First-principles data

We ran r2SCAN on Ag₂PbBr₄ [C2/m] and found that its lowest optical phonon at the zone centre (negative if imaginary) is 17.94 cm⁻¹, its mean electronic relative permittivity is 4.411 and its long-wavelength refractive index (mean over directions) is 2.100.
When Ba3V2O8 [R-3m] (-0.5% biaxial strain in the (0001) plane) is calculated with BLYP, the energy relative to the unstrained cell is 0.406 meV/atom and the mean in-plane stress, positive in tension is -0.529 GPa.